Calculated properties

crystal	symmetry	theory	volume [Å³ per atom]
AuTaSe	P-3	r2SCAN+rVV10	18.5